| crystal | space group | case | functional | remark | result |
|---|---|---|---|---|---|
| Y3Sc2AlN6 | P3m1 | -3% (0001) biaxial strain, out-of-plane dimension fixed | DFT-PBE | doubtful | energy difference ΔE with respect to the unstrained lattice 33.84 meV atom⁻¹ |
| cubic double perovskite Ba2BiTaO6 | - | +1.5% strain applied along the [001] axis | PET-MAD-S 1.6+D3(BJ) (machine-learned potential) | - | energy difference ΔE with respect to the unstrained lattice 2.698 meV atom⁻¹; uniaxial stress σ (positive in tension) 3.556 GPa |
| MgZn2O3 | P3m1 | biaxial ε∥ = -1%, (0001) plane | DFT-PBEsol | - | energy difference ΔE with respect to the unstrained lattice 1.572 meV atom⁻¹; average in-plane stress (tensile positive) -2.123 GPa |
| zirconium(IV) selenide | P-3m1 | -1.5% strain applied along the [11-20] axis | GFN1-xTB (tight binding) | doubtful: it relaxed to a cell whose proportions differ from the given one's by over 8% | energy difference ΔE with respect to the unstrained lattice 1.254 meV atom⁻¹; uniaxial stress σ (positive in tension) -1.106 GPa |